Simulation summary

## ScSeS (C2/m, no. 12), neutral point defect H$_\text{i}$, supercell size: 36 atoms, reference: pure elements
r2SCAN results
E$_{f}$: 1.1 eV

## ScIn2Al2N5 (Cm), neutral In-on-Al antisite (site 2 of 2), 30-atom cell, from the pure elements
HSE06 results
remark: doubtful: it includes the strain energy of another functional's geometry
E$_{f}$: 3.0 eV

## Sc$_{6}$PtSe$_{2}$ (P-62m, no. 189), neutral point defect Se$_\text{i}$, supercell size: 27 atoms, reference: pure elements
r2SCAN+SOC results
remark: doubtful: it includes the strain energy of another functional's geometry
E$_{f}$: -0.2 eV

## In$_{6}$Se$_{3}$S$_{2}$ (C2/m, no. 12), neutral point defect V$_\text{Se}$ (6-fold site), supercell size: 33 atoms, reference: pure elements
optB88-vdW results
remark: doubtful: it includes the strain energy of another functional's geometry
E$_{f}$: 1.9 eV

## Nb5W3 (P4/mmm), neutral W-on-Nb antisite (site 2 of 3), 32-atom cell, Nb-rich
r2SCAN results
E$_{f}$: 0.0 eV

## Sc$_{3}$NiGa$_{3}$Si$_{2}$ (P31m, no. 157), neutral point defect V$_\text{Si}$, supercell size: 27 atoms, reference: pure elements
LDA results
remark: doubtful: it includes the strain energy of another functional's geometry
E$_{f}$: 1.6 eV

## Sc$_{3}$Zr$_{3}$FeBi$_{2}$ (P-62m, no. 189), neutral point defect Sc$_\text{Zr}$, supercell size: 27 atoms, reference: pure elements
r2SCAN+SOC results
remark: doubtful: it includes the strain energy of another functional's geometry
E$_{f}$: -0.5 eV

## ZnGa$_{3}$Al$_{12}$ (P4/mmm, no. 123), neutral point defect N$_\text{i}$, supercell size: 32 atoms, reference: pure elements
SevenNet-0 (machine-learned potential) results
E$_{f}$: -0.7 eV